Computed values

crystal, space group, system, functional, result
Cs2SnI6 double perovskite, -, "(1 1 1) face, 6.7 Å thick film", PBEsol, electron affinity 5.13 eV
ordered W0.5Mo0.5STe, Cm, "two-dimensional crystal, 1 ML", r2SCAN+D3(BJ), ionization energy 5.22 eV
Hf5NbC6, P-3m1, "W atom occupying a Nb lattice site, site fraction 1/4", PBEsol, substitution energy 1.31 eV
Sn5C3, P-43m, -, rev-vdW-DF2, density of states within about 0.4 eV of the Fermi level 0.247 states/eV per atom